[PBEsol on HSE06 geometries] 4H-SiC, silver in an interstitial position (Ag(i)), 4H polytype, charge 0, spin 1/2, about Cs symmetry, nucleus: Si with 4 C at 1.85 to 1.91 Å and 1 Si at 2.44 Å, 2.44 Å from the atom with the most spin (remark: this charge is never the stable one; the isotropic part lacks core polarization): isotropic part of the ²⁹Si hyperfine tensor = -26.4 MHz, silicon-29 dipolar hyperfine coupling constant (A∥ − A_iso)/2 = -1.08 MHz
[r2SCAN on HSE06 geometries] c-Si, tellurium–tellurium complex (Te(Si)–Te(Si)), charge +1, spin 1/2, about C3v symmetry, nucleus: Si with 3 Si at 2.33 to 2.34 Å and 1 Te at 2.57 Å, with the most spin, mean of 3 alike (remark: probably depends on the cell's size; the isotropic part lacks core polarization): isotropic part of the ²⁹Si hyperfine tensor = -17.8 MHz, silicon-29 dipolar hyperfine coupling constant (A∥ − A_iso)/2 = -9.78 MHz